formula; space group; theory; result
Sr2PdAl3; P63/mmc; r2SCAN; "bare intraband plasma frequency ħω_p 3.64 eV; minimum unscreened plasma energy over polarizations 3.09 eV; lowest plasmon frequency 12.49 eV; localized surface plasmon resonance quality factor −ε1/ε2 at 633 nm 0.09; solar absorptance of an opaque sample 43 %; light transmittance τv of a 10 nm layer 30 %"
LaInS3; P2_1/m; r2SCAN; "shortest In–S bond length 2.51 Å; shortest La–S bond length 2.86 Å"